Simulation summary

Mg4Co2SiO8 (space group I4/mmm)
functional: r2SCAN+U
highest magnetic moment on any atom: 2.56 μB
magnetic polarization J: 0.00 T
ferromagnetic stabilization energy relative to the lowest competing magnetic order: -84.3 meV per magnetic atom

Cr3 F12 Li4 (space group C2, No. 5)
functional: r2SCAN+U
remark: the magnetic order is undecided
highest magnetic moment on any atom: 3.15 μB
magnetic polarization J: 0.60 T
ferromagnetic stabilization energy relative to the lowest competing magnetic order: 0.0 meV per magnetic atom

Hg13 Mn3 S4 (space group C2/m, No. 12)
functional: r2SCAN+rVV10
highest magnetic moment on any atom: 4.19 μB
magnetic polarization J: 0.00 T
spin polarization ratio at the Fermi energy (absolute value): 0.0 %
ferromagnetic stabilization energy relative to the lowest competing magnetic order: -21 meV per magnetic atom

Fe1 Mn1 O3 (space group P1, No. 1)
functional: r²SCAN
highest magnetic moment on any atom: 3.73 μB
magnetic polarization J: 0.35 T
spin polarization ratio at the Fermi energy (absolute value): 100 %
ferromagnetic stabilization energy relative to the lowest competing magnetic order: -208 meV per magnetic atom

Mn4F13 (space group P1)
functional: r2SCAN+rVV10
highest magnetic moment on any atom: 3.45 μB
magnetic polarization J: 0.88 T
ferromagnetic stabilization energy relative to the lowest competing magnetic order: 3 meV per magnetic atom

Co3 Ni2 Pt1 (space group P6̄2m, No. 189)
functional: r²SCAN
highest magnetic moment on any atom: 2.04 μB
magnetic polarization J: 1.28 T
spin polarization ratio at the Fermi energy (absolute value): 68 %
ferromagnetic stabilization energy relative to the lowest competing magnetic order: 128 meV per magnetic atom

RbNiWCl6 (space group P2221)
functional: r2SCAN+U+rVV10
highest magnetic moment on any atom: 1.81 μB
magnetic polarization J: 0.00 T
ferromagnetic stabilization energy relative to the lowest competing magnetic order: -184 meV per magnetic atom

F1 Mn1 O3 Sb1 (space group Cc, No. 9)
functional: r2SCAN+U
highest magnetic moment on any atom: 4.05 μB
magnetic polarization J: 0.00 T
spin polarization ratio at the Fermi energy (absolute value): 0.0 %
ferromagnetic stabilization energy relative to the lowest competing magnetic order: -13.8 meV per magnetic atom

Br5 Cs2 H1 V2 (space group Amm2, No. 38)
functional: r2SCAN+U
highest magnetic moment on any atom: 2.56 μB
magnetic polarization J: 0.00 T

double perovskite LiSm₂IrO₆
functional: r²SCAN
remark: 4f moments left out
highest magnetic moment on any atom: 0.81 μB
magnetic polarization J: 0.00 T
ferromagnetic stabilization energy relative to the lowest competing magnetic order: -6 meV per magnetic atom

Li1 Mn1 S2 (space group Pnnm, No. 58)
functional: r2SCAN+rVV10
highest magnetic moment on any atom: 3.58 μB
magnetic polarization J: 0.00 T
ferromagnetic stabilization energy relative to the lowest competing magnetic order: -24 meV per magnetic atom

Al2 Fe1 Mn1 (space group I4/mmm, No. 139)
functional: r²SCAN
highest magnetic moment on any atom: 3.24 μB
spin polarization ratio at the Fermi energy (absolute value): 0.0 %